r2SCAN, for the best-conducting or the mean polarisation gives BaCuSi (P63/mmc) (remark: above a zero of ε1 at 0.88 eV that is too damped to count) a ħω_p of the lowest plasmon (most conductive polarisation or polarisation average) of 2.74 eV.

r2SCAN+rVV10, for the best-conducting or the mean polarisation predicts that WO2F (P4/mmm) has a ħω_p of the lowest plasmon (most conductive polarisation or polarisation average) of 2.79 eV.

PBEsol, for the best-conducting or the mean polarisation predicts that BaPd2P2 (P4/mmm) (wavelength: 633, thickness: 10) has a ħω_p of the lowest plasmon (most conductive polarisation or polarisation average) of 12.26 eV.

r2SCAN, for the best-conducting or the mean polarisation predicts that 1T-TaS2 (remark: above a zero of ε1 at 2.75 eV that is too damped to count) has a ħω_p of the lowest plasmon (most conductive polarisation or polarisation average) of 21.88 eV.

r2SCAN, for the best-conducting or the mean polarisation gives KPtB (Cmce) (remark: above a zero of ε1 at 0.97 eV that is too damped to count) a ħω_p of the lowest plasmon (most conductive polarisation or polarisation average) of 6.27 eV.

r2SCAN, for the best-conducting or the mean polarisation predicts that ScNbNi6 (Pmm2) has a ħω_p of the lowest plasmon (most conductive polarisation or polarisation average) of 9.73 eV.

r2SCAN, for the best-conducting or the mean polarisation predicts that ScNiSi2 (Cmcm) has a ħω_p of the lowest plasmon (most conductive polarisation or polarisation average) of 18.11 eV.

r2SCAN, for the best-conducting or the mean polarisation predicts that half-Heusler TiIrSn (remark: above a zero of ε1 at 0.89 eV that is too damped to count) has a ħω_p of the lowest plasmon (most conductive polarisation or polarisation average) of 7.18 eV.

PBEsol, for the best-conducting or the mean polarisation predicts that CaBC7 (P-6m2) (wavelength: 633, thickness: 10) has a ħω_p of the lowest plasmon (most conductive polarisation or polarisation average) of 1.82 eV.

r2SCAN+rVV10, for the best-conducting or the mean polarisation gives BiTe2 (P4/nmm) a ħω_p of the lowest plasmon (most conductive polarisation or polarisation average) of 6.14 eV.

PBEsol, for the best-conducting or the mean polarisation gives MgPd2Ga (Fm-3m) (wavelength: 633, thickness: 10) (remark: above a zero of ε1 at 2.60 eV that is too damped to count) a ħω_p of the lowest plasmon (most conductive polarisation or polarisation average) of 14.83 eV.

r2SCAN+rVV10, for the best-conducting or the mean polarisation gives Nb4Mo3Pd (Im-3m) a ħω_p of the lowest plasmon (most conductive polarisation or polarisation average) of 11.33 eV.

r2SCAN, for the best-conducting or the mean polarisation gives SrAgCl (P4/nmm) a ħω_p of the lowest plasmon (most conductive polarisation or polarisation average) of 3.37 eV.

r2SCAN, for the best-conducting or the mean polarisation predicts that CaCo2B2 (I4/mmm) (remark: above a zero of ε1 at 0.83 eV that is too damped to count) has a ħω_p of the lowest plasmon (most conductive polarisation or polarisation average) of 15.14 eV.

r2SCAN, for the best-conducting or the mean polarisation gives KTl2 (Fd-3m) a ħω_p of the lowest plasmon (most conductive polarisation or polarisation average) of 3.43 eV.

PBEsol, for the best-conducting or the mean polarisation predicts that ZrNbC (Pnma) (wavelength: 450, thickness: 10) has a ħω_p of the lowest plasmon (most conductive polarisation or polarisation average) of 19.13 eV.

r2SCAN, for the best-conducting or the mean polarisation predicts that MgGa2 (P63/mmc) has a ħω_p of the lowest plasmon (most conductive polarisation or polarisation average) of 13.78 eV.

r2SCAN, for the best-conducting or the mean polarisation predicts that LiPdZn2 (Fm-3m) has a ħω_p of the lowest plasmon (most conductive polarisation or polarisation average) of 12.99 eV.

PBEsol, for the best-conducting or the mean polarisation gives MgNiSb (Pnma) (wavelength: 633, thickness: 10) a ħω_p of the lowest plasmon (most conductive polarisation or polarisation average) of 15.33 eV.

r2SCAN, for the best-conducting or the mean polarisation predicts that Hf2SbN2 (P-3m1) (wavelength: 633, thickness: 10) has a ħω_p of the lowest plasmon (most conductive polarisation or polarisation average) of 15.97 eV and a photon energy at which the interband ε_2 reaches 1 for the best-conducting or the mean polarization of 0.82 eV.

r2SCAN+rVV10, for the best-conducting or the mean polarisation predicts that SrPtBi (P-6m2) has a ħω_p of the lowest plasmon (most conductive polarisation or polarisation average) of 11.19 eV.

r2SCAN, for the best-conducting or the mean polarisation gives Ni3S8 (R-3) (wavelength: 633, thickness: 200) (remark: above a zero of ε1 at 0.76 eV that is too damped to count) a ħω_p of the lowest plasmon (most conductive polarisation or polarisation average) of 22.11 eV.

r2SCAN, for the best-conducting or the mean polarisation gives Ca3Ni4In4 (I-43m) (wavelength: 633, thickness: 10) a ħω_p of the lowest plasmon (most conductive polarisation or polarisation average) of 11.75 eV.

r2SCAN, for the best-conducting or the mean polarisation gives BaNiSn3 (I4mm) a ħω_p of the lowest plasmon (most conductive polarisation or polarisation average) of 11.81 eV.

r2SCAN+rVV10, for the best-conducting or the mean polarisation predicts that BaMg2PbSn (P4/nmm) (wavelength: 633, thickness: 10) (remark: above a zero of ε1 at 1.41 eV that is too damped to count) has a ħω_p of the lowest plasmon (most conductive polarisation or polarisation average) of 11.06 eV.

r2SCAN, for the best-conducting or the mean polarisation predicts that CaLuNi2Ge4 (Amm2) has a ħω_p of the lowest plasmon (most conductive polarisation or polarisation average) of 16.17 eV.

r2SCAN, for the best-conducting or the mean polarisation predicts that delta-HfN has a ħω_p of the lowest plasmon (most conductive polarisation or polarisation average) of 3.57 eV.

PBE, for the best-conducting or the mean polarisation predicts that Sc3ZnC4 (Immm) (wavelength: 633, thickness: 10) has a ħω_p of the lowest plasmon (most conductive polarisation or polarisation average) of 11.85 eV.

r2SCAN+rVV10, for the best-conducting or the mean polarisation gives Y2CoTe6 (Amm2) a ħω_p of the lowest plasmon (most conductive polarisation or polarisation average) of 17.26 eV.

r2SCAN, for the best-conducting or the mean polarisation gives CsCu2S2 (I4/mmm) (wavelength: 1400, thickness: 10) a ħω_p of the lowest plasmon (most conductive polarisation or polarisation average) of 1.26 eV.

PBEsol, for the best-conducting or the mean polarisation gives CaNiAs (P63/mmc) (wavelength: 633, thickness: 10) a ħω_p of the lowest plasmon (most conductive polarisation or polarisation average) of 2.82 eV.

r2SCAN, for the best-conducting or the mean polarisation predicts that Y2ZnO2 (I4/mmm) has a ħω_p of the lowest plasmon (most conductive polarisation or polarisation average) of 3.34 eV.